Cl substituting for S (site 1 of 4) in InGa3S4 (space group P3m1) (2.78% Cl) was studied in HSEsol (remark: doubtful), where its net spin magnetic moment per cell equals 0.999 Bohr magnetons.
A neutral F interstitial in GeSi5N8 (space group Pm) (28-atom cell) was studied in DFT (PBE) (remark: doubtful: the run may have ended in a false, metastable or unconverged electronic or spin state), where its net spin magnetic moment per cell equals 0.000 Bohr magnetons and its highest spin magnetic moment among all atomic sites equals 0.000 Bohr magnetons.
A neutral Al interstitial in Ga5AlSb6 (space group P3m1) (36-atom cell) was studied in r2SCAN meta-GGA (remark: doubtful), where its net spin magnetic moment per cell equals 0.308 Bohr magnetons and its highest spin magnetic moment among all atomic sites equals 0.023 Bohr magnetons.
Within PBEsol+U, a gallium dopant on a titanium site in titanium dioxide-II (space group #60) (12.5% Ga-doped) is found to have a net spin magnetic moment per cell of 0.990 Bohr magnetons and a highest spin magnetic moment among all atomic sites of 0.193 Bohr magnetons.
Within DFT-LDA, N substituting for O in K3AuO (space group Pm-3m) (1 in 7) is found to have a net spin magnetic moment per cell of 1 Bohr magnetons and a highest spin magnetic moment among all atomic sites of 1.117 Bohr magnetons.
Within DFT (PBEsol), a chlorine dopant on an oxygen site in ilmenite-type lithium metaarsenate (space group #148) (substitution level 1/24) is found to have a net spin magnetic moment per cell of 1 Bohr magnetons and a highest spin magnetic moment among all atomic sites of 0.247 Bohr magnetons.
Within DFT (PBE), a neutral titanium vacancy defect in lithium orthotitanate (Li<sub>4</sub>TiO<sub>4</sub>) (space group #63) (36 atoms per supercell) is found to have a net spin magnetic moment per cell of 4 Bohr magnetons and a highest spin magnetic moment among all atomic sites of 0.687 Bohr magnetons.
A neutral gallium vacancy defect (next to 4 P) in ordered GaAs<sub>0.5</sub>P<sub>0.5</sub> (space group #115) (32 atoms per supercell) was studied in RPBE (remark: doubtful), where its net spin magnetic moment per cell equals 0.004 Bohr magnetons and its highest spin magnetic moment among all atomic sites equals 0.000 Bohr magnetons.
A neutral N interstitial in MnTe (space group Cmc21) (32-atom cell) was studied in r2SCAN meta-GGA, where its net spin magnetic moment per cell equals 1 Bohr magnetons and its highest spin magnetic moment among all atomic sites equals 4.297 Bohr magnetons.
A neutral arsenic vacancy defect in aluminum arsenide (AlAs) (space group #119) (32-atom supercell at -1% (001) epitaxial strain) was studied in DFT (PBEsol) (remark: doubtful: the moment doesn't fit the electron count, so bands are partly filled on this k-mesh), where its net spin magnetic moment per cell equals 0.884 Bohr magnetons and its highest spin magnetic moment among all atomic sites equals 0.039 Bohr magnetons.
An oxygen dopant on a nitrogen site (site 2 of 4) in ordered Ga<sub>0.25</sub>Al<sub>0.75</sub>N (space group #6) (substitution level 1/16) was studied in r2SCAN meta-GGA, where its net spin magnetic moment per cell equals 1 Bohr magnetons and its highest spin magnetic moment among all atomic sites equals 0.128 Bohr magnetons.
A neutral interstitial hydrogen atom in GeN<sub>4</sub>Si<sub>2</sub> (space group #11) (28 atoms per supercell) was studied in DFT (PBE) (remark: doubtful: the moment doesn't fit the electron count, so bands are partly filled on this k-mesh), where its net spin magnetic moment per cell equals 0.833 Bohr magnetons and its highest spin magnetic moment among all atomic sites equals 0.144 Bohr magnetons.
A neutral interstitial fluorine atom in boron nitride (BN) (space group #187) (36 atoms per supercell) was studied in optB88-vdW, where its net spin magnetic moment per cell equals 0.955 Bohr magnetons and its highest spin magnetic moment among all atomic sites equals 0.083 Bohr magnetons.
Within HSEsol, silicon at the nitrogen position (Si_{N}) (site 2 of 7) in In5GaAlN7 (space group Cm) (substituted fraction x = 1/21) (remark: doubtful) is found to have a net spin magnetic moment per cell of 0.500 Bohr magnetons and a highest spin magnetic moment among all atomic sites of 0.068 Bohr magnetons.
Within DFT-LDA, a vanadium dopant on a molybdenum site in ordered W<sub>0.5</sub>Mo<sub>0.5</sub>Se<sub>2</sub> (space group #164) (substitution level 1/6) (remark: doubtful) is found to have a net spin magnetic moment per cell of 0.009 Bohr magnetons and a highest spin magnetic moment among all atomic sites of 0.003 Bohr magnetons.
C substituting for N (site 2 of 2) in beta-Sn3N4 (space group P63/m) (1 in 16) was studied in DFT (PBEsol), where its net spin magnetic moment per cell equals 1 Bohr magnetons and its highest spin magnetic moment among all atomic sites equals 0.371 Bohr magnetons.
A neutral Al vacancy (4-fold site) in Ga2Al2GeO8 (space group Cm) (26-atom cell) was studied in DFT (PBE), where its net spin magnetic moment per cell equals 3 Bohr magnetons and its highest spin magnetic moment among all atomic sites equals 0.504 Bohr magnetons.
Within DFT-LDA, a neutral Ge vacancy in a sheet of GeSb2Te4 (28-atom cell) is found to have a net spin magnetic moment per cell of 0.000 Bohr magnetons and a highest spin magnetic moment among all atomic sites of 0.000 Bohr magnetons.
Nb substituting for Mo (next to 6 Se) in Mo2SSe3 (space group P3m1) (25% Nb) was studied in rSCAN (remark: doubtful), where its net spin magnetic moment per cell equals 0.459 Bohr magnetons and its highest spin magnetic moment among all atomic sites equals 0.267 Bohr magnetons.
Within DFT (PBEsol), a neutral oxygen vacancy defect (site 7 of 8) in ordered Zr<sub>0.25</sub>Ti<sub>0.75</sub>O<sub>2</sub> (space group #8) (36 atoms per supercell) (remark: doubtful) is found to have a net spin magnetic moment per cell of 0.248 Bohr magnetons and a highest spin magnetic moment among all atomic sites of 0.054 Bohr magnetons.
A bismuth dopant on a germanium site in Ge<sub>2</sub>N<sub>4</sub>Si (space group #122) (substitution level 1/8) was studied in DFT-LDA (remark: doubtful: the moment doesn't fit the electron count, so bands are partly filled on this k-mesh), where its net spin magnetic moment per cell equals 0.778 Bohr magnetons and its highest spin magnetic moment among all atomic sites equals 0.097 Bohr magnetons.
A vanadium dopant on a germanium site in GeO<sub>5</sub>SrTi (space group #14) (substitution level 1/4) was studied in r2SCAN meta-GGA, where its net spin magnetic moment per cell equals 1 Bohr magnetons and its highest spin magnetic moment among all atomic sites equals 0.557 Bohr magnetons.
A neutral In vacancy (site 4 of 4) in In4AsPO10 (space group P1) (32-atom cell) was studied in DFT (PBE), where its net spin magnetic moment per cell equals 0.926 Bohr magnetons and its highest spin magnetic moment among all atomic sites equals 0.085 Bohr magnetons.
An oxygen dopant on a fluorine site in alpha-quartz beryllium fluoride (space group #152) (16.7% O-doped) was studied in r2SCAN meta-GGA, where its net spin magnetic moment per cell equals 1 Bohr magnetons and its highest spin magnetic moment among all atomic sites equals 0.748 Bohr magnetons.